First-principles data

the gas-phase reaction CpTa(CO)4 + N<sub>2</sub>H<sub>4</sub> → Ta(NH<sub>2</sub>NH)(CO)<sub>4</sub> + C5H6 was studied in ωB97M-V//ωB97X-D3(BJ) (remark: this method missed its lab check on activation energies), where its activation enthalpy at 298 K (from separated reactants, singlet path) equals 136.0 kJ/mol.
Within r²SCAN on HSE06 geometries, Ge on Al's site next to N on O's site in alpha-Al2O3 in R-3c (charge -1, spin 1/2, about C1 symmetry, nucleus: O with 3 Al at 1.81 to 1.94 Å and 1 Ge at 2.20 Å, 2.2 Å from the atom with the most spin) (remark: this charge is never the stable one; in a test radical the isotropic part was over 25% off the all-electron value) is found to have an isotropic ¹⁷O hyperfine coupling a of -49.5 MHz and an axial ¹⁷O hyperfine coupling b (A∥ = a + 2b) of -8.54 MHz.